DFT results

C (Fd-3m), As–H complex (As_C–H_i), charge 0, C3v symmetry by PBEsol at r2SCAN's lattice => d(H–As) at the defect 1.457 angstrom